Calculated properties

* tetragonal VOF$_{3}$ in I4$_{1}$/a, temperature: 300: Boltzmann equation in PET-MAD, on a structure that the potential relaxed and DFT didn't share of the lattice thermal conductivity that is tunnelling between modes at 300 K by the Boltzmann equation in a learned potential 41.00 %, share of the heat-carrying phonons' scattering that is by four-phonon collisions at 300 K by the Boltzmann equation in a learned potential 13.0 %, free path beyond which half of the heat is carried at 300 K by the Boltzmann equation in a learned potential 9.8 nm, lattice thermal conductivity along a at 300 K by the Boltzmann equation in a learned potential 1.02 W/(m K), lattice thermal conductivity along b at 300 K by the Boltzmann equation in a learned potential 1.02 W/(m K), lattice thermal conductivity along c at 300 K by the Boltzmann equation in a learned potential 0.54 W/(m K)